Computed values

We ran ωB97M-V/SMD//B3LYP-D4 on hydrolytic cleavage of the gallium–phosphorus bond of the GaP model compound Ga(OH)2(H2O)-PH2 by H3O⁺ in aqueous acid (6 further explicit waters, etchant at 1 mol/L, hydrolysis) (remark: this method missed its lab check; in ωB97M-V/SMD it lies below a neighboring minimum, so is no barrier from that side; includes the metal's uptake of water; the metal may hold too few waters) and found that its free energy of the second transition state (Ga–P bond breaking) relative to the isolated reactants at 25 °C is -16.4 kJ mol⁻¹.
We ran PBE0-D3(BJ)/SMD//B3LYP-D4 on the aqueous oxidation of the Si-Si bond of Si(SiH3)(OH)2-SiH3 (a cluster model of silicon) by H2O2 with HCl (3 further explicit waters, etchant at 1 mol/L, its parts already together, multistep oxidation) (remark: this method missed its lab check; the change with temperature is unreliable) and found that its log10 of the per-bond transition state theory rate in s⁻¹ at 80 °C with 1 M preformed etchant complex is 0.5.
When the aqueous cleavage of the Ge-Si bond of GeH-Si at a corner of a ten-atom cage cut from silicon and capped with H, as on a (111) face, with Si elsewhere (a cluster model of SiGe) by water (3 further explicit waters, in pure water, direct path with no adduct) is calculated with r2SCAN-D4/SMD//B3LYP-D4 (remark: this method missed its lab check), the relative Gibbs energy of the pre-reactive complex (25 °C, separated reactants as zero) is 20.8 kJ mol⁻¹, the free energy of TS1 (forming Ge-O, breaking Ge-Si) relative to isolated reactants at 25 °C is 190.5 kJ mol⁻¹, the Gibbs energy with respect to the infinitely separated reactants of the intermediate with the bond cleaved and a new group attached to the centre at 25 °C is 171.0 kJ mol⁻¹ and the G_rel of the product complex (25 °C, reference: infinitely separated reactants) is 49.0 kJ mol⁻¹.
When the aqueous cleavage of the Si-N bond of Si(OH)3-NH2 (a cluster model of silicon nitride) by water (2 further explicit waters, in pure water, associative path) is calculated with PBE0-D3(BJ)/SMD//B3LYP-D4 (remark: this method missed its lab check), the relative Gibbs energy of the pre-reactive complex (25 °C, separated reactants as zero) is 1.6 kJ mol⁻¹, the first transition-state Gibbs energy referenced to infinitely separated reactants (silicon–oxygen bond formation and 2 hydrogen transfers, 25 °C) is 50.0 kJ mol⁻¹, the free energy of the adduct intermediate relative to the isolated reactants at 25 °C is -7.6 kJ mol⁻¹, the free energy of the second transition state (Si–N bond breaking) relative to the isolated reactants at 25 °C is 5.4 kJ mol⁻¹ and the G_rel of the product complex (25 °C, reference: infinitely separated reactants) is -42.7 kJ mol⁻¹.
We ran DFT (r2SCAN) on C49 TiSi2(001) with a flat, clean surface (primitive surface cell) and found that its first interlayer spacing relaxation (negative if contracted) is -1.6 %.
When a Cl(O) center in zirconia (Pca21, #29) (on the 4a site with 3 Zr + 1 O neighbours at a mean 2.23 Å) is calculated with r2SCAN with HSE06 band edges + a polaron self-interaction correction (remark: a charge may not be stable; this method missed its lab check on levels), the zero-phonon transition energy for hole capture by the q = 0 defect is 4.75 eV, the dFC (hole capture, initial charge state 0) is 0.69 eV, the mean phonon energy of the q → q + 1 hole-capture transition with q = 0 is 69 meV, the lower-bound Huang-Rhys factor for capture of a hole by the defect with charge 0 is 10.0, the classical barrier ΔEb for non-radiative hole capture in the 0 charge state is 5.98 eV and the emission FWHM at 300 K for hole capture in charge state 0 is 0.55 eV.
We ran ωB97M-V//ωB97X-D3(BJ) on gaseous AlH2(NEt2) (name: (diethylamido)dihydridoaluminium) and found that its ΔE for cation relaxation from the neutral equilibrium structure is -0.42 eV.
We ran PBE0-D3(BJ)/SMD//B3LYP-D4 with no outer waters on the aqueous conversion of [HfF(OH)(H2O)5]²⁺ (distorted pentagonal bipyramidal, singlet) to [HfF(OH)(H2O)4]²⁺ (octahedral, singlet) (balanced by liquid water) (remark: not checked against measurements) and found that its change in standard Gibbs free energy at 25 °C is 9.9 kJ mol⁻¹.
When an O atom (neighbours In at 2.11 Å (which has 5 O), In at 2.23 Å (4 O), In at 2.25 Å (5 O), In at 2.34 Å (5 O); 2.09 Å from the defect) at an O vacancy (charge +2; the missing O was bonded to 4 In; nearest metals In at 2.1 Å, In at 2.3 Å, In at 2.7 Å, In at 2.9 Å and In at 3.2 Å) in amorphous In-Ga-Zn oxide (In:Ga:Zn = 10:1:1) is calculated with DFT (r2SCAN) (remark: such values missed their lab check; a learned potential made the glass), the electric quadrupole coupling constant C_Q of the O-17 nucleus is -2.53 MHz and the asymmetry ηQ of the quadrupole coupling tensor is 0.58.
When the Y adatom on Al/Y-terminated D019 Al3Y(10-10) (ideal cut, lowest-energy termination) is calculated with RPBE + transition-state theory with r2SCAN vibrations (remark: the same calculation in r2SCAN missed its lab check on pure metals' adatoms), the log10 D of the defect itself, not weighted by its concentration, in cm²/s at 300 °C along [001] is -17.5, the log10 surface mass diffusivity δD [cm³/s], stoichiometric crystal, [001] direction, 100 °C is -52.5, the log10 surface mass diffusivity δD [cm³/s], stoichiometric crystal, [001] direction, 300 °C is -37.0 and the log10 surface mass diffusivity δD [cm³/s], stoichiometric crystal, [001] direction, 400 °C is -32.8.
When the reaction O-H* + O-Sn(NMe2)3* → (O)2Sn(NMe2)2* + HNMe2 (later ligand exchange; following O-H* + Sn(NMe2)4 → O-Sn(NMe2)3* + HNMe2; the grafted Sn is bonded to one O and one OH of the surface) on hydroxylated β-Ga2O3(010) surface (5.8 terminal OH nm⁻², 5.8 bridging OH nm⁻²) (1.37 nm² cell) is calculated with r2SCAN+rVV10, the length of the newly formed Sn-O bond in the product is 2.14 Å.
When a Zn atom (bonded to 6 O; to 4 O without the defect; 2.52 Å from the defect) at interstitial H (charge -1; as a hydroxyl; nearest metals Ga at 2.3 Å, Zn at 2.5 Å, Ga at 2.6 Å, In at 2.8 Å and In at 2.8 Å) in amorphous In-Ga-Zn-O (In:Ga:Zn = 3:2:1) is calculated with LAK on r2SCAN geometries (remark: such values missed their lab check; a learned potential made the glass; metals trap two of the electrons, and in HSE06 such forms are almost never as stable as charge +1; includes a lasting rearrangement of the glass), the C_Q(⁶⁷Zn) is -23.4 MHz.
We ran rev-vdW-DF2 on NO adsorbed on Ru/Si-terminated CsCl-type RuSi(110) (remark: this method missed its lab check on binding energies) and found that its adsorption Gibbs free energy ΔG_ads(T, p) at T = 200 °C and p = 10 Pa, harmonic approximation is -0.83 eV, its adsorption Gibbs free energy ΔG_ads(T, p) at T = 300 °C and p = 10 Pa, harmonic approximation is -0.59 eV and its adsorption Gibbs free energy ΔG_ads(T, p) at T = 400 °C and p = 10 Pa, harmonic approximation is -0.36 eV.
We ran rev-vdW-DF2 on the reaction SiFCH3* → CH3* + SiF* on Ir(111) (remark: this method missed its lab check) and found that its transition-state energy relative to the adsorbed reactant is 0.39 eV.
When the reaction O-H* + Hf(NMe2)4 → O-Hf(NMe2)3* + HNMe2 (Hf(NMe2)4 = tetrakis(dimethylamido)hafnium) at a full inhibitor layer of pyridine (bound by pyridine + H* → C5H6N*; 1.4 per nm²), less one molecule per cell, on amorphous TiO2 with 4.1 OH per 100 Å² of surface (1.46 nm² cell, gas at 10 Pa) is calculated with transition-state theory on r2SCAN+rVV10 (remark: not checked against measurements; from a constrained structure, not a true saddle; one patch of a glass that a learned potential made; with estimated vibrations), the Arrhenius Ea of the reaction from the adsorbed state at 250 °C is 0.08 eV, the log₁₀ of the Arrhenius prefactor for the surface reaction starting from the adsorbed state, in s⁻¹, at 250 °C is 13.1, the log10 k_fwd (k_fwd in s⁻¹, adsorbed reactant) at 250 °C is 12.3, the log kb (base 10, backward reaction, s⁻¹) at 250 °C is 3.1 and the log10 of the reactive sticking coefficient at 250 °C is 0.0.
We ran DFT (r2SCAN) on an O atom (bonded to 1 In, 1 Ga and 1 Zn; 2.86 Å from the defect) at an O vacancy holding one H (charge -1; as H on metal; the missing O was bonded to 2 Ga and 1 Zn; nearest metals Ga at 1.7 Å, Ga at 1.8 Å, Zn at 3.1 Å, Zn at 3.3 Å and In at 3.4 Å) in amorphous InGaZnO4 of low density (5.24 g/cm³) (remark: not checked against measurements; a learned potential made the glass; metals trap two of the electrons, and in HSE06 such forms are almost never as stable as charge +1; without the cell's charged background, about 0.2 eV higher per unit of positive charge; with the core hole its sign may differ) and found that its O 1s binding energy shift without final-state effects, relative to the O average in the defect-free film is -0.11 eV and its initial-state chemical shift of the O 1s XPS binding energy from the same atom's defect-free value is 0.09 eV.
We ran HSE06 ΔSCF on r2SCAN geometries on Si on N's site in wurtzite GaN (P63mc) (charge -1, atom: N with 4 Ga at 1.91 to 1.97 Å, 3.3 Å from the defect) (remark: such values missed their lab check) and found that its N 1s core-level shift relative to the perfect crystal is -0.58 eV.
We ran rev-vdW-DF2 on an antiparallel bilayer of PtSe2 on GaSe in AbbA BaC stacking (sites lettered from the bottom, anions in capitals, strained to a common lattice) (remark: not checked against measurements; sensitive to the choice of valence shells) and found that its interlayer distance between facing atomic planes is 3.137 Å.
We ran PBEsol on r2SCAN geometries on Ru_i in amorphous Ga2O3 (charge -1, Fermi level at mid-gap, mean over cells' lowest sites) (remark: not checked against measurements; a learned potential made the glass; charge or spin leaves the guest in some cells; this method may prefer other sites) and found that its dissolution energy relative to bulk Ru is 4.05 eV and its solution energy relative to a free Ru atom is -3.72 eV.
When tetragonal (P42/nmc) ZrO2 with Lu on 3.12% of the cation sites and Ta on 3.12% of the cation sites (stress-free, one quasi-random Zr30LuTaO64 cell) is calculated with DFT (r2SCAN) (remark: not checked against measurements), the theoretical energy band gap (counting any defect levels) is 4.3 eV.
When the etch step CH3Cl(g) → CH3 (on 1 O) + Cl (on 2 Zn) (CH3Cl breaking its C-Cl bond) on adsorbate-free wurtzite-type ZnO(10-10) (1.34 nm² cell) is calculated with transition-state theory on HSE06-D3(BJ)//r2SCAN+rVV10 (remark: not checked against measurements), the log₁₀ of the barrier-crossing rate (s⁻¹ per free site) from the gas phase at 250 °C and 1 Torr is -4.7, the log₁₀ of the barrier-crossing rate (s⁻¹ per free site) from the gas phase at 600 °C and 1 Torr is -1.7, the log10 k (k in s⁻¹, reaction from the adsorbed state, 25 °C) is -11.2, the log10 k (k in s⁻¹, reaction from the adsorbed state, 250 °C) is -1.2 and the log10 k (k in s⁻¹, reaction from the adsorbed state, 600 °C) is 4.1.
When the surface reaction CCHCH(O)CHCC_ads → CCHCH(O)CCC_ads + H_ads on single-crystal Ru(10-11) is calculated with harmonic transition-state theory on RPBE//rev-vdW-DF2, the log10 of the forward rate coefficient in s⁻¹ at 200 °C is -0.7, the log10 of the forward rate coefficient in s⁻¹ at 300 °C is 1.9, the log10 of the forward rate coefficient in s⁻¹ at 400 °C is 3.7 and the log10 of the reverse reaction rate per site in s⁻¹ at unit coverages and 300 °C is 2.6.
We ran hybrid DFT (HSE06) on F at an interstitial site in amorphous In-Zn oxide (In:Zn = 1:2 at. ratio) (at a site where it rests at charge -1 as a fluoride ion, with F bonded to Zn at 2.08 Å, Zn at 2.26 Å, Zn at 2.29 Å, Zn at 2.31 Å, Fermi level at the conduction band minimum, against ½F2) (remark: a learned potential made the glass; not checked against measurements; one site in one model) and found that its formation energy of the defect in the -1 charge state is -2.69 eV.
When CaGe (Cmcm) (r2SCAN structure, axes c < a < b) is calculated with LAK, the ballistic-limit conductance per cross-sectional area, current crossing the (111) plane is 0.256 ×10¹⁵ S/m².